formula; system; functional; remark; result
Si(110):H (1 H per top Si); etch step (*Si)(*SiH)2SiH + H2(g) → (*Si)(*SiH)SiH2 + *SiH2 (H2 breaking the Si-Si chain bond), 1.25 nm² supercell; RPBE//r2SCAN+rVV10; not checked against measurements; "reactant adsorption energy (negative if bound) 0.01 eV; reaction energy from separated reactants to product 1.15 eV"
a-SiO₂ with 4.1 F atoms/nm²; etch step (*O)2SiF2 + HCl(g) → (*O)SiClF2 + *OH (HCl breaking the Si-O back bond), site: Si, initial bonds: F 1.56 Å, F 1.58 Å, O 1.60 Å, O 1.61 Å, bond broken: 1.61 Å, cell area: 1.45 nm²; RPBE//r2SCAN+rVV10; "not checked against measurements; one patch of a glass that a learned potential made; one site of one small amorphous model; the surface is metastable, as it has a lower form"; "reactant adsorption energy (negative if bound) 0.11 eV; reaction energy from separated reactants to product 0.56 eV; energy change on forming the product from the separated reactants at the most favourable site identified 0.10 eV"